DFT results

Compound & Symmetry & Theory & Remark & Result \\
\hline
Rb2O2 & Cmce & r2SCAN & - & electron effective mass along the a axis 0.66 m₀; c-axis electron effective mass 1.5 m₀; electron effective mass m$_e$* along the b direction 3.1 m₀ \\
Co$_4$Fe$_3$Zn & #123 & r2SCAN & - & volume-specific absorption cross-section σ$_{abs}$/V of a small sphere in H₂O (400–700 nm) 12 μm²/μm³; volume-specific absorption cross-section σ$_{abs}$/V of a small sphere in H₂O (700–1350 nm) 5.1 μm²/μm³ \\
GaNbZr$_2$ & #123 & r2SCAN & - & real part of the dielectric function at 633 nm 1.2; imaginary part of the dielectric function at 633 nm 22 \\
GeSi2As3 & C2/m & r2SCAN+rVV10 shifted to the HSE06 gap & - & refractive index at 589 nm in a direction 23° from the a axis 3.74; refractive index at 589 nm for light polarized along b 3.86; refractive index (589 nm, 38° from c) 3.85 \\
Y2SeF4 & R-3m & r2SCAN & - & cell volume per atom 14.3 Å3/atom \\
Ca$_5$Pd$_2$Pt & #140 & r2SCAN & - & density of states at the Fermi level with spin-orbit coupling 0.54 per eV per atom \\
Mn$_8$Sc$_3$Zr & #1 & r2SCAN & - & cell volume per atom 16.7 Å3/atom \\
H$_8$KN$_4$Nd & #15 & HSE06 & 4f levels left out & calculated energy band gap 4.11 eV \\
LaSe$_4$Sn$_2$ & #63 & r2SCAN+rVV10 & - & average QTAIM atomic volume of La 22.7 Å^3; average QTAIM atomic volume of Sn 21.0 Å^3; average QTAIM atomic volume of Se 31.7 Å^3 \\
S$_2$Se$_3$Y$_4$ & #12 & r2SCAN+rVV10 & - & second-order elastic constant C$_{44}$ 35.7 GPa; second-order elastic constant C$_{55}$ 30.2 GPa; second-order elastic constant C$_{66}$ 59.0 GPa; second-order elastic constant C$_{15}$ -2.1 GPa; second-order elastic constant C$_{25}$ -9.0 GPa; second-order elastic constant C$_{35}$ 21.4 GPa \\
AgCa$_2$Cl$_8$Mn & #10 & HSE06 & - & largest sphere-integrated Mn moment magnitude 4.46 μB; largest sphere-integrated Ag moment magnitude 0.42 μB; largest sphere-integrated Cl moment magnitude 0.13 μB \\
MgHfIn2 & P4/mmm & r2SCAN & - & minimum Hf–In interatomic distance 3.13 Å; Mg–Mg nearest-neighbor distance 3.13 Å \\
FeMg$_5$O$_6$ & #12 & r2SCAN+U & - & calculated energy band gap 3.19 eV \\
Ni2In-type CaF2 & P63/mmc & r2SCAN & - & VB1–VB2 splitting 0.50 eV \\
natrochalcite-type Cu$_2$H$_3$O$_{10}$RbSe$_2$ & - & r2SCAN+U & - & calculated smallest valence-to-conduction band separation at the same k-point 2.19 eV \\
MgNiPdY & #216 & r2SCAN & - & average Y Bader charge 1.62 e; average Mg Bader charge 1.52 e; average Ni Bader charge -1.34 e; average Pd Bader charge -1.80 e \\